Computed values

| Formula | Space group | expt. | Method | Result |
|---|---|---|---|---|
| orthorhombic TaNbO5 | Pnma | - | r²SCAN | shear modulus 41 GPa; Young's modulus 109 GPa |
| orthorhombic PtGeSe | Pca21 | density = 10.52 g/cm³ (orthorhombic, X-ray density) | HSE06+D3 | calculated least direct gap 1.59 eV; calculated band gap with spin-orbit coupling 1.09 eV; density 10.88 g/cm³; energy above competing phases -204 meV/atom |